DFT results

| Crystal | Symmetry | System | Method | Remark | Result |
|---|---|---|---|---|---|
| PtCl₂Br₂ | P-1, triclinic | tellurium substitutional on bromine, 1 in 14 | HSE06+D3(BJ) | - | computed E$_{gap}$ (HOMO-LUMO) 1.420 eV; net spin magnetic moment per cell 1 Bohr magnetons; largest local magnetic moment (spin contribution) 0.516 Bohr magnetons |
| TaMo3 | P4/mmm | - | HSE12 | - | electronic density of states near the Fermi level (within about 0.4 eV) 0.360 states/eV per atom |
| ordered Hf$_{0.5}$Ti$_{0.5}$GeO$_4$ | Imm2 | - | M08-HX | - | computed VBM–CBM gap 7.13 eV |
| RhMg$_2$Sr | Cmcm | - | DFT (PBEsol) | - | electronic density of states near the Fermi level (within about 0.2 eV) 0.499 states/eV per atom; Voigt–Reuss–Hill shear modulus 24.93 GPa; Young's modulus (Voigt–Reuss–Hill average) 62.54 GPa; Hill-averaged Poisson ratio 0.255; polycrystalline longitudinal sound velocity 4.252 km s⁻¹; speed of sound (shear waves, polycrystal) 2.440 km s⁻¹ |
| Sn$_2$Li$_4$S$_5$O | Cm | - | DFT (PBEsol) | - | average volume per atom 20.0 Å³ per atom |
| 9M-barium iridate | - | - | SOGGA | doubtful: it includes the strain energy of another functional's geometry | formation energy -1.66 eV atom⁻¹ |
| MgRbH$_2$F | P4/mmm | - | AK13 | - | computed largest spacing between adjacent energy levels near the Fermi level 5.712 eV; computed E$_{gap}$ (HOMO-LUMO) 5.712 eV |
| PtHfS$_2$Se$_2$ | P3m1 | S$_{\mathrm{Se}}^{0}$ defect (next to 3 Pt), calculated in a cell of 24 atoms | r²SCAN+D3(BJ) | - | average outward breathing displacement of the defect's nearest neighbours -0.025 angstrom; maximum atomic displacement in the host lattice 0.065 angstrom |
| InAu$_5$Pd$_6$ | Immm | In$_{\mathrm{Pd}}^{0}$ defect (next to 6 Au, 2 In and 4 Pd), supercell size: 36 atoms, reference: pure elements | DFT (PBEsol) | - | formation energy E$_f$ -0.53 eV |
| Al4CO4 | Cmc21 | Co substituting for Al (site 3 of 3), 1 in 16 | HSE06 hybrid DFT | - | computed largest spacing between adjacent energy levels near the Fermi level 2.615 eV; computed E$_{gap}$ (HOMO-LUMO) 2.615 eV; net spin magnetic moment per cell 4 Bohr magnetons; largest local magnetic moment (spin contribution) 2.864 Bohr magnetons |
| BaLaSb | I4/mmm | Bi substituting for Sb, 1 in 10 | r2SCAN meta-GGA | - | energy of substitution 0.39 eV |
| RuKO$_3$ | R$\bar{3}$m | (10$\bar{1}$1)-oriented surface, 17.9 Å slab | AM05 | - | workfunction 2.89 eV |
| B2 cobalt aluminide | - | Ta$_{\mathrm{Co}}$ defect, 1 out of 16 | PBEsol+DMFT | - | maximum PM-phase persistent d-shell moment 0.281 Bohr magnetons; max. d-shell μ$_{inst}$ 1.359 Bohr magnetons |
| Sc$_3$C$_2$Sb | P6$_3$/mmc | Nb$_{\mathrm{Sc}}$ defect (3-fold site), 1 out of 18 | r²SCAN-L | doubtful: the cells may differ in a second way, such as a distortion that only some of them made, so their differences needn't come from the stated change | electronic density of states near the Fermi level (within about 0.4 eV) 0.348 states/eV per atom |
| Sc$_4$Mg$_5$Ca | P4/mmm | Ca$_{\mathrm{Mg}}^{0}$ defect (site 3 of 3), calculated in a cell of 40 atoms | DFT (PBEsol) | - | electronic density of states near the Fermi level (within about 0.4 eV) 1.089 states/eV per atom |
| Ni$_2$Pd$_4$Ge$_2$Si | Amm2 | (010)-oriented surface, 5.4 Å slab | HISS | - | computed VBM–CBM gap 0.00 eV |
| NbNa$_3$Se$_4$ | I$\bar{4}$3m | - | AM05 | - | electron band mass 0.85 mₑ |
| AuAgRb$_2$Cs$_2$P$_2$ | C2 | - | WC+SOC | - | reciprocal of the direction-averaged inverse hole effective mass 1.690 mₑ |
| Ni2AgCuIn8 | P422 | (110) surface, 13.9 Å film | r²SCAN+rVV10 | - | surface energy 0.85 J/m^2 |
| Fe$_3$Ti$_2$Zr | P4/mmm | (110)-oriented surface, 6.3 Å slab | r2SCAN meta-GGA | doubtful | electronic density of states near the Fermi level (within about 0.2 eV) 0.868 states/eV per atom; DOS spin polarization near E$_F$ -34.08 %; largest local magnetic moment (spin contribution) 2.475 Bohr magnetons |
| MoNbTaS$_5$Se | P1 | - | rVV10 | - | bulk modulus 53 GPa |
| In$_6$Ti$_5$ | Immm | Va$_{\mathrm{Ti}}^{0}$ defect (site 2 of 3), calculated in a cell of 33 atoms | DFT (PBEsol) | - | electronic density of states near the Fermi level (within about 0.4 eV) 0.852 states/eV per atom |
| cubic double perovskite strontium gallium tantalate | - | P$_{\mathrm{O}}$ defect, 1 out of 18 | r²SCAN+rVV10 | doubtful: the cell's symmetry or starting geometry may have kept it from a lower structure | energy of substitution 7.87 eV |
| Ni$_5$ZrSc$_4$ | P4/mmm | (101)-oriented surface, 9.2 Å slab | HSE06 hybrid DFT | doubtful: it includes the strain energy of another functional's geometry | surface energy 1.80 J/m^2 |